PBE0-D3(BJ) predicts that gaseous Hf(NEt2)4 has a r(Hf-N) between the central atom and the ligand of 2.042 Å, an IAO charge on the central Hf of 1.33 e and a Bader charge of the central Hf atom of 2.45 e.
one-shot HSE06 on r²SCAN+rVV10 orbitals and geometries predicts that a freestanding HfO₂ membrane with (011) faces and 16 cation layers, derived from the monoclinic P21/c polymorph (clean slab) (remark: not checked against measurements; the k-mesh can miss a band edge) has an ionisation energy (mean of both faces) of 7.11 eV, a mean of the top- and bottom-surface EAs of 1.60 eV and a calculated Eg (counting any surface states) of 5.50 eV.
rev-vdW-DF2//r²SCAN+rVV10 predicts that the reaction MoO2Cl2 → MoO2Cl* + Cl* at a full inhibitor layer of methanethiol (bound by MeSH → CH3S* + ½ H2; 7.8 per nm²), less one molecule per cell, on bare Mo(110) (1.54 nm² cell) (remark: not checked against measurements; a product has no bond to the surface, and might desorb; its electronic state is in doubt) has a reaction energy to the adsorbed products, relative to the separated reactants of -0.43 eV.
rev-vdW-DF2 gives splitting of SiH(CH₃)₃* into co-products SiH(CH₃)₂* and CH₃* on the (111) face of nickel (remark: this method missed its lab check; it probably has a faster way to split) an activation energy from the adsorbed reactant of 1.20 eV and a transition-state level on the energy profile, with the gas-phase reactant as zero of 0.79 eV.